First-principles data

Within GGA-PBEsol, BaMoP2O8 (C2/m) (+1.6% biaxial strain in the (001) plane, other dimensions held) (remark: doubtful) is found to have an electronic density of states near the Fermi level (within about 0.4 eV) of 0.238 states/eV per atom and a spin polarisation of the electronic states near the Fermi level of 99.06 %.